First-principles data

Task: estimate the r2SCAN+D4 result for tetragonal Ti₂OTe₂(001) surface (space group I4/mmm).
Answer: ionization potential 5.08 eV

Task: estimate the r²SCAN result for the (001) surface of Pb3O2(SO4) (space group P21/m).
Answer: ionization potential 6.93 eV

Task: estimate the r²SCAN result for monoclinic HfZr₂N₄(203) surface (space group C2/m).
Answer: ionization potential 5.48 eV

Task: estimate the r²SCAN result for scheelite-type strontium tungsten oxide(001) surface.
Answer: ionization potential 7.51 eV

Task: estimate the r2SCAN+rVV10 result for tetragonal CaPb₄Se₅(001) surface (space group I4/m).
Answer: ionization potential 4.83 eV

Q: What does r²SCAN give for the (001) surface of ZnBi2 (space group P41212)?
A: The ionization potential is 4.16 eV.

Q: What does r²SCAN give for orthorhombic MgAlSiAs₃(310) surface (space group C222₁)?
A: The ionization potential is 5.54 eV.

In experiments on ZnS (phase not stated), the ionisation energy is 7.5 eV.
Task: estimate the r²SCAN result for the (11-20) surface of wurtzite ZnS (space group P63mc).
Answer: ionization potential 6.38 eV

Task: estimate the r²SCAN result for monoclinic lanthanum metaborate(101) surface (space group C2).
Answer: ionization potential 7.79 eV

Q: What does r²SCAN give for cubic TbPoF(110) surface (space group P2₁3) (remark: 4f levels left out)?
A: The ionization potential is 5.49 eV.

Q: What does r²SCAN give for monoclinic ordered ZnI₁.₅Cl₁.₅(001) surface (space group C2)?
A: The ionization potential is 6.44 eV.

Task: estimate the r²SCAN result for tetragonal Be₂GeO₄(100) surface (space group I4̄).
Answer: ionization potential 7.78 eV

Task: estimate the r2SCAN+rVV10 result for monoclinic ordered NaIn₀.₅Al₀.₅Sn₂(101̄) surface (space group P2₁).
Answer: ionization potential 4.02 eV

Q: What does r²SCAN give for orthorhombic zinc germanium dinitride(110) surface (space group Pna2₁)?
A: The ionization potential is 5.08 eV.

Task: estimate the r2SCAN+rVV10 result for monoclinic silver(I) cyanate(101̄) surface (space group P2₁/m).
Answer: ionization potential 5.99 eV

Task: estimate the r²SCAN result for orthorhombic VTcN₄H₄(100) surface (space group Pmma).
Answer: ionization potential 2.74 eV